r2SCAN on r2SCAN+rVV10 geometries run on bare α-Al2O3(0001), surface Al atom (bonded to 3 O, and to C of the adsorbate; 0.5 Å above the adsorbate-free surface's top heavy atom; one of 2 alike) beside reacted GaMe3 (split into CH3Ga (on O) and 2 × CH3 (on Al)), coverage 0.73 per nm² (remark: other products may be lower) finished: net Bader charge of the aluminum atom in the ground state = 2.43 e, Bader charge on core-ionised Al, counting the hole's positive charge = 2.79 e